Simulation summary

Formula; System; Functional; Remark; Result
H_i point defect near the interface of a-Al₂O₃ on a-InGaZnO₄; 5.2 Å into the amorphous Al2O3 from interface 2, bonded to 1 O at charge +1, bonded to 1 Al at charge -1; HISS; "one site in one model; one charge is only metastable; the same calculation in HSE06 missed its lab check"; "Fermi level above the amorphous InGaZnO₄ VBM at which charge states +1 and 0 have equal formation energy 6.23 eV; Fermi level above the amorphous InGaZnO₄ VBM at which charge states +1 and -1 have equal formation energy 4.34 eV"
complex of one oxygen vacancy and added NH near the boundary between an amorphous SiO₂ film and the underlying amorphous InGaZnO₄ (atomistic model 2); 0.5 Å into the amorphous InGaZnO4 from interface 1; HISS; "one site in one model; a metastable level in HSE06; the glass itself may hold the carrier; the passivant doesn't stay bonded at the defect; includes a wider rearrangement of the stack; the same calculation in HSE06 missed its lab check"; Fermi level above the amorphous InGaZnO₄ VBM at which charge states +2 and +1 have equal formation energy 0.51 eV
O-deficient site (V_O) with added H close to the a-HfO₂/a-InGaZnO₄ interface; 1.0 Å into the amorphous InGaZnO4 from interface 1; r²SCAN; "one site in one model; one charge is only metastable; the passivant doesn't stay bonded at the defect; includes a wider rearrangement of the stack; its depth differs with its charge; the same calculation in HSE06 missed its lab check"; "Fermi level above the amorphous InGaZnO₄ VBM at which charge states +1 and 0 have equal formation energy 3.55 eV; Fermi level above the amorphous InGaZnO₄ VBM at which charge states +1 and -1 have equal formation energy 2.87 eV"